formula & system & theory & remark & result \\
\hline
underdense amorphous InGaZnO4 of density 5.24 g/cm³ & In atom (with a share of the trapped electrons; neighbours O at 2.16, 2.19, 2.35 and 2.44 Å; nearest metal In at 2.97 Å; 4.5 Å from the defect) at interstitial H (charge -1; as a hydroxyl; nearest metals Zn at 2.5 Å, In at 2.7 Å, Zn at 2.7 Å, Ga at 3.0 Å and Zn at 3.2 Å) & r²SCAN & such values missed their lab check, which had only other elements; a learned potential made the glass; metals trap two of the electrons, and in HSE06 such forms are almost never as stable as charge +1; includes a lasting rearrangement of the glass & ¹¹⁵In NMR quadrupolar coupling parameter C_Q -247 MHz; asymmetry parameter η of the electric field gradient tensor 0.69 \\
bare copper(111) & reaction Hf(OiPr)4 → Hf(OiPr)3* + OiPr* (Hf(OiPr)4 = tetraisopropoxohafnium) at a full inhibitor layer of acetylacetone (enol) (bound by Hacac → C5H7O2* + ½ H2; 2.7 per nm²), lateral cell area: 1.48 nm² & optB88-vdW//r2SCAN+rVV10 & not checked against measurements; a product has no bond to the surface, and might desorb; includes a rearrangement of the surface; the inhibitors move aside, over an unknown barrier & ΔE, separated reactants → adsorbed products -1.89 eV \\